| Formula | Space group | System | Theory | Remark | Result | measured |
|---|---|---|---|---|---|---|
| monoclinic Li4BaNaSi2 | P21/m | 2/2 superlattice | PET-MAD-S 1.6 (machine-learned potential) | doubtful: it relaxed to a cell whose proportions differ from the given one's by over 8% | arithmetic mean of the Voigt and Reuss shear moduli 12.64 GPa; aggregate Young's modulus Y (VRH) 32.23 GPa; Poisson's ratio from the Hill-averaged bulk and shear moduli 0.275; longitudinal sound velocity v_l (polycrystalline) 4.256 km/s; speed of sound (shear waves, polycrystal) 2.371 km/s; θ_D from elastic constants 278.2 K | - |
| rhodochrosite (MnCO3) | R-3c | - | WC | not the ground state | highest spin moment of any atom 4.173 μB | ordered moment 5 μB (calcite, for Mn) |
| TaS2 | - | sheet, two layers, turned 180°, S over S | PBEsol | - | DOS within ~0.2 eV of E_F 0.726 states/eV per atom | - |
| tetragonal HfZrSnSiO8 | I-4m2 | 1/1 superlattice | r2SCAN | - | E_form -3.01 eV per atom | - |
| tetragonal TiNbCuRuAl4 | P-4m2 | 2/2 superlattice | PBE | - | mean atomic volume 15.2 Å3/atom | - |
| monoclinic Si2TeS3 | C2 | - | optB88-vdW | doubtful: it includes the strain energy of another functional's geometry | E_form -0.62 eV per atom | - |
| orthorhombic TaNbO4F2 | Pmma | 2/2 superlattice | SevenNet-l3i5 (machine-learned potential) | - | mean atomic volume 15.7 Å3/atom | - |
| orthorhombic NaAgAu2O2 | Cmme | 1/1 superlattice | SevenNet-l3i5 (machine-learned potential) | - | mean atomic volume 19.0 Å3/atom | - |